Formula; Space group; System; Theory; Remark; ΔE_sub [eV]
trigonal TiTaSi; P31m; germanium incorporated on the silicon sublattice (6-fold site), substituted fraction x = 1/9; optB86b-vdW; doubtful: it includes the strain energy of another functional's geometry; 0.36
hexagonal Ca3SiO5; P6_3mc; fluorine incorporated on the oxygen sublattice (site 3 of 3), substituted fraction x = 1/20; SevenNet-l3i5+D3(BJ) (machine-learned potential); -; 1.42
β1-Cu3Al; -; zirconium incorporated on the copper sublattice (next to 8 Cu), substituted fraction x = 1/24; SevenNet-0 (machine-learned potential); -; 0.19
monoclinic WAlO4; C2/m; scandium incorporated on the tungsten sublattice, substituted fraction x = 1/6; BEEF-vdW; doubtful: it includes the strain energy of another functional's geometry; -2.94
TiO; P-62m; Gd substituting for Ti (6-fold site), 1 in 18; PET-OMat-S (machine-learned potential); -; 0.91
orthorhombic MoAlB4; Immm; fluorine incorporated on the boron sublattice, substituted fraction x = 1/16; PBEsol; -; 0.58
orthorhombic Ba2CuGa3Ge4; C222; indium incorporated on the gallium sublattice (4-fold site), substituted fraction x = 1/9; r2SCAN+rVV10; -; 0.20
tetragonal ZrTiGe; I4/mmm; tungsten incorporated on the titanium sublattice, substituted fraction x = 1/10; PBEsol; -; 0.38
BaNi4O8; R-3m; Be substituting for O (site 1 of 2), 1 in 16; PBEsol; doubtful: the cell isn't fully relaxed; -0.31
monoclinic Be2Sn2P3As; C2; gallium incorporated on the tin sublattice, substituted fraction x = 1/8; LAK; doubtful: it includes the strain energy of another functional's geometry; 0.01
TaMoN; P4/nmm; Pb substituting for Ta, 1 in 8; PET-OMat-S (machine-learned potential); -; 5.61
AlB2-type CrB2; P6/mmm; Ga substituting for Cr, 1 in 8; PBEsol; -; 3.57
trigonal Hf2ZrTi2S10; P3m1; bromine incorporated on the sulfur sublattice (site 8 of 10), substituted fraction x = 1/30; LDA; doubtful: it includes the strain energy of another functional's geometry; -0.19
rhombohedral TiTaCN; R3m; boron incorporated on the carbon sublattice, substituted fraction x = 1/7; PBEsol; -; 0.57
monoclinic ScTe2; C2/m; indium incorporated on the scandium sublattice, substituted fraction x = 1/10; PET-OMAD-S (machine-learned potential); -; 3.15
hexagonal La2PdAs2; P6_3/mmc; nickel incorporated on the palladium sublattice, substituted fraction x = 1/6; PBEsol; -; 0.58
orthorhombic Mg5Rh2Pt; Pbam; cobalt incorporated on the platinum sublattice, substituted fraction x = 1/4; r2SCAN+rVV10; -; 2.76
trigonal InGa5P3As3; P3m1; lead incorporated on the indium sublattice, substituted fraction x = 1/4; MACE-MPA-0 (machine-learned potential); -; 1.00
rhombohedral K5AuBi2; R-3m; cesium incorporated on the potassium sublattice (next to 6 Bi and 8 K), substituted fraction x = 1/20; PBEsol; -; -0.04
Rh3NiZn4; P4/mmm; Mn substituting for Ni, 1 in 4; r2SCAN+rVV10; -; 0.06
AlB2-type NbB2; -; yttrium incorporated on the niobium sublattice, substituted fraction x = 1/8; PET-OMat-S (machine-learned potential); -; -0.10
wurtzite MgTe; P63mc; Ti substituting for Mg, 1 in 24; WC; doubtful: it includes the strain energy of another functional's geometry; 1.86
trigonal InGa7TeSe7; P3m1; antimony incorporated on the selenium sublattice (site 3 of 7), substituted fraction x = 1/21; r2SCAN+D3(BJ); -; 1.96
monoclinic MgHg6Te7; Cm; selenium incorporated on the tellurium sublattice (site 7 of 7), substituted fraction x = 1/21; r2SCAN+D3(BJ)+SOC; doubtful: it includes the strain energy of another functional's geometry; -0.07
LaCuIrGe2; I-4m2; Rh substituting for Ir, 1 in 5; MACE-MPA-0 (machine-learned potential); -; -0.42
9R-BaRuO3; R-3m; Ag substituting for Ru (site 2 of 2), 1 in 6; PET-OMAD-S (machine-learned potential); -; 3.03
phi-AgIn2; I4/mcm; gallium incorporated on the silver sublattice, substituted fraction x = 1/8; LDA; doubtful: it includes the strain energy of another functional's geometry; 0.20
monoclinic Y6ZnTe3S2; C2/m; selenium incorporated on the sulfur sublattice, substituted fraction x = 1/6; r²SCAN; -; 0.41
rhombohedral MgGeSn2O6; R3; bismuth incorporated on the tin sublattice (site 1 of 2), substituted fraction x = 1/8; mBEEF; doubtful: it includes the strain energy of another functional's geometry; 1.77
tetragonal MnPd5S; P4/mmm; vanadium incorporated on the manganese sublattice, substituted fraction x = 1/4; r2SCAN+rVV10; -; 0.69
hexagonal Mo4GaGeC2; P-6m2; zinc incorporated on the germanium sublattice, substituted fraction x = 1/4; HSE06; -; 0.02
hexagonal ScGaAlN3; P6_3mc; carbon incorporated on the nitrogen sublattice (next to 3 Al and 1 Sc), substituted fraction x = 1/18; r²SCAN; -; 3.97